Calculated properties

Crystal & Case & Functional & Remark & Electron affinity [eV] \\
\hline
cadmium selenide & two-dimensional structure & GGA-PBEsol & - & 4.7 \\
palladium ditelluride & two-dimensional structure & r²SCAN & - & 3.9 \\
HfSSe & two-dimensional structure & HSE06@PBE & - & 4.7 \\
molybdenum(IV) sulfide & two-dimensional structure, in the unit cell of MoSe$_{2}$ & GGA-PBEsol & - & 4.8 \\
Bi$_{2}$Se$_{4}$Sn & two-dimensional structure & r²SCAN & doubtful & 5.6 \\
ordered Hf$_{0.75}$Zr$_{0.25}$SeTe & two-dimensional structure, in-plane strain: +1.5%, biaxial & HSE & - & 4.6 \\
SSeSn & two-dimensional structure, in-plane strain: +1.5%, biaxial & PBE+SOC & doubtful & 5.2 \\
germanium monosulfide & two-dimensional structure, in-plane strain: +1.2%, biaxial & GGA-PBE & doubtful: it relaxed to a cell whose proportions differ from the given one's by over 8% & 3.3 \\
ordered Mg$_{0.5}$Cd$_{0.5}$I$_{1.25}$Cl$_{0.75}$ & two-dimensional structure, in-plane strain: +2%, biaxial & HSE & - & 3.6 \\
GaSb$_{3}$Se$_{4}$Te$_{2}$ & two-dimensional structure & GGA-PBE & doubtful & 4.6 \\
S$_{2}$Sb$_{2}$SnTe$_{2}$ & two-dimensional structure & revPBE & doubtful & 4.8 \\
gallium(II) telluride & two-dimensional structure & PBE+D3(BJ) & - & 3.9 \\
molybdenum sulfide selenide & two-dimensional structure & GGA-PBEsol & doubtful & 3.6 \\
Mo2S3Se & sheet & vdW-DF-cx & doubtful & 4.3 \\
ZnSnBr6 & sheet & HSE06@PBE & - & 4.7 \\
MoTe2 & sheet & HSE & - & 3.6 \\
BiInSe$_{3}$ & two-dimensional structure, uniaxial strain ε$_{yy}$ = +1.2%, y in-plane and ⊥ shortest lattice vector & GGA-PBE & - & 5.1 \\
boron nitride & two-dimensional structure, in-plane strain: +2%, biaxial & r²SCAN & - & 0.9 \\
FNPbSn & two-dimensional structure, in-plane strain: +2.4%, biaxial & GGA-PBE & - & 4.6 \\
nickel dichloride & two-dimensional structure, in-plane strain: +2.4%, biaxial & r²SCAN & - & 5.1 \\
indium monotelluride & two-dimensional structure & GGA-PBEsol & - & 4.2 \\
SbI3 & sheet & GGA-PBE & - & 4.0 \\
S$_{6}$TiZr$_{2}$ & two-dimensional structure, uniaxially strained in-plane by +2.4%, normal to a shortest lattice vector, remaining dimensions unchanged & HSE03 & - & 5.3 \\
InGaSe2 & sheet & HSE06@PBE & doubtful & 3.8 \\